Calculated properties

| Formula | Theory | Remark | Energy of reaction with all species adsorbed separately [eV] |
|---|---|---|---|
| decomposition of adsorbed cyclo[CH2CH2CHCHCH] to adsorbed cyclopentadiene and adsorbed H on Mo(321) | RPBE//rev-vdW-DF2 | not checked against measurements | -0.29 |
| reaction cyclo[C(C(C)(CH2))CHCHC(CO)CHCH]* → cyclo[C(CC)CHCHC(CO)CHCH]* + CH2* on Ru(10-11) | rev-vdW-DF2 | not checked against measurements | 0.12 |